PBEsol gives Hg2MgSeTe2 (space group Imm2) (at 3 GPa) (remark: doubtful: the gap is so narrow that the bands may be crossed or inverted) a computed energy band gap of 0.10 eV.
HISS gives Mg2Hg4TeSSe4 (space group C2/m) a computed energy band gap of 0.00 eV.
HISS gives Ba2PdPtTe2 (space group Pc) a computed energy band gap of 0.91 eV.
In the lab, Tl3VS4 (I-43m) shows a band gap of 1.8 eV. HSE06 gives Tl3VS4 (thallium vanadium sulfide) (space group I-43m) a computed energy band gap of 2.94 eV.
r2SCAN gives MgAg2Al2 (space group C2/m) (+3.6% biaxial strain in the (001) plane, other dimensions held) a computed energy band gap of 0.00 eV.
MS0 predicts that BaTeWO6 (space group P3) has a computed energy band gap of 3.24 eV.
r2SCAN+D3(BJ) gives Al3GaTeSe2S (space group Pm) a computed energy band gap of 1.48 eV.
HSE06 gives BeCd2Te3 (space group P3m1) (under biaxial strain of +2.4% in the (0001) plane, other dimensions fixed) a computed energy band gap of 1.82 eV.
r2SCAN+rVV10 gives NbFeNiSi2 (space group I-4m2) (in the unit cell of ZrFeNiSi2) a computed energy band gap of 0.00 eV.
HSE06 gives PbBrI (space group P21/m) (+1% biaxial strain in the (100) plane) a computed energy band gap of 3.16 eV.
HSE06 gives Zr3V3C2N4 (space group P3m1) a computed energy band gap of 0.00 eV.
r2SCAN predicts that CuSnSb (space group P3m1) has a computed energy band gap of 0.00 eV.
vdW-DF3-opt1 gives Mg2Sb2S4BrCl (space group Cm) a computed energy band gap of 1.94 eV.
In the lab, unstrained Ta3Sn (A15, Pm-3n) shows a band gap of 0 eV (a metal, no gap). HSE12s predicts that Ta3Sn (space group Pm-3n) (-1.2% biaxial strain parallel to (001)) has a computed energy band gap of 0.00 eV.
BEEF-vdW gives SrMgCuZn (space group R3m) a computed energy band gap of 0.00 eV.
DSH gives In3Al3Sb2As4 (space group P3m1) (-3% biaxial strain parallel to (11-20)) a computed energy band gap of 1.04 eV.
r2SCAN gives K2Te (space group P4/nmm) a computed energy band gap of 2.33 eV.
HSE06@PBE gives BaSe2 (barium diselenide) (space group I4/mmm) a computed energy band gap of 1.87 eV.
PBE0-1/3 gives half-Heusler VCoGe a computed energy band gap of 2.67 eV.
HSE12s predicts that Hf2ZnN (space group C2/m) has a computed energy band gap of 0.00 eV.
PBEsol predicts that Ca2Ru4Ge2AsP (space group Amm2) has a computed energy band gap of 0.00 eV.
Measurements on V2CuS4 (spinel, Fd-3m) at ambient pressure find a band gap of 0 eV (a metal, no gap). PBEsol+DMFT predicts that V2CuS4 (space group Imm2) (P = 20 GPa) has a computed energy band gap of 0.00 eV.
In experiments on CuInSe2 (tetragonal, I-42d), the band gap is 1.01 eV (direct). B3LYP predicts that CuAu-ordered copper indium diselenide (remark: doubtful: the run may have ended in a false, metastable or unconverged electronic or spin state) has a computed energy band gap of 0.00 eV.
rSCAN predicts that Mo8CrW (space group P-1) has a computed energy band gap of 0.00 eV.
HSE06 gives Rb2PdTe2 (space group Immm) a computed energy band gap of 1.11 eV.
HSEsol+SOC predicts that SrCaZrPbO6 (space group R3) (ε_[1-100] = -0.8%, uniaxial) has a computed energy band gap of 3.90 eV.
r2SCAN predicts that Al3NPAs (space group P3m1) (under biaxial strain of +1% in the (11-20) plane, other dimensions fixed) has a computed energy band gap of 0.00 eV.
HSE06 predicts that AlLaZnIn2 (space group I4mm) has a computed energy band gap of 0.00 eV.
HSE06 predicts that RhPt5 (space group C2/m) (+3.6% axial strain along [100] at fixed cross-section) has a computed energy band gap of 0.00 eV.
HSE06 gives Al3P2Sb (space group I-4m2) (+1% uniaxial strain along [001]) a computed energy band gap of 1.55 eV.
r2SCAN gives ZrNi2Cu3 (space group P6/mmm) a computed energy band gap of 0.00 eV.
rSCAN predicts that NaAlS2 (space group C2) has a computed energy band gap of 3.81 eV.